Simulation summary

r2SCAN+rVV10 predicts that Cu<sub>5</sub>CoTi<sub>6</sub>(0 1 0) in Cmm2 (19.4 Å film) has a surface energy of 2.1 J/m².